compound & symmetry & system & method & result \\
\hline
SnSi2Ge3 & I-4m2 & +3.6% shear strain between [100] and [001] & revPBE & strain energy per atom 5.178 meV atom⁻¹; shear stress 1.824 GPa \\
B7N4P3 & R3m & +0.75% biaxial strain in the (0001) plane & GFN1-xTB (tight binding) & strain energy per atom 1.570 meV atom⁻¹; average in-plane stress (σxx + σyy)/2 (tensile > 0) 3.905 GPa \\
CdMgZn₂Te₄ & #25 & ε_[010] = +3%, uniaxial & PBE & strain energy per atom 3.873 meV atom⁻¹; uniaxial stress (+ tensile, − compressive) 1.300 GPa \\
CdZnSSe & #156 & (0001)-plane biaxial strain: +1%, cell clamped out of plane & LDA & strain energy per atom 1.883 meV atom⁻¹; average in-plane stress (σxx + σyy)/2 (tensile > 0) 1.492 GPa \\
Hf5CN4 & R-3m & -2.4% biaxial strain in the (0001) plane & PET-OMAD-S (machine-learned potential) & strain energy per atom 19.62 meV atom⁻¹; average in-plane stress (σxx + σyy)/2 (tensile > 0) -11.32 GPa \\
Al₂PAs & #156 & (0001) biaxial strain, ε = +2% & GFN1-xTB (tight binding) & strain energy per atom 7.175 meV atom⁻¹; average in-plane stress (σxx + σyy)/2 (tensile > 0) 2.575 GPa \\
In₄GaP₃Sb₂ & #160 & (0001)-plane biaxial strain: +1.5%, cell clamped out of plane & PET-MAD-S 1.6 (machine-learned potential) & strain energy per atom 4.699 meV atom⁻¹; average in-plane stress (σxx + σyy)/2 (tensile > 0) 1.726 GPa \\
MgCdAl₄O₈ & #216 & (001) biaxial strain, ε = +1.5% & PBE & strain energy per atom 2.732 meV atom⁻¹; average in-plane stress (σxx + σyy)/2 (tensile > 0) 2.966 GPa \\
ZrTiO4 & Pmn21 & +1% biaxial strain in the (001) plane & PBEsol & strain energy per atom 0.998 meV atom⁻¹; average in-plane stress (σxx + σyy)/2 (tensile > 0) 0.939 GPa \\
Ga₄AlPAs₄ & #160 & (0001) biaxial strain, ε = -1% & PBEsol & strain energy per atom 2.458 meV atom⁻¹; average in-plane stress (σxx + σyy)/2 (tensile > 0) -1.704 GPa \\
SmSI-type HfNCl & - & (0001)-plane biaxial strain: +1.5%, cell clamped out of plane & PBE+D3(BJ) & strain energy per atom 5.939 meV atom⁻¹; average in-plane stress (σxx + σyy)/2 (tensile > 0) 3.790 GPa \\
8H-SiC & - & (0001) biaxial strain, ε = +1.5% & CHGNet 0.3.0 (machine-learned potential) & strain energy per atom 4.704 meV atom⁻¹; average in-plane stress (σxx + σyy)/2 (tensile > 0) 4.851 GPa \\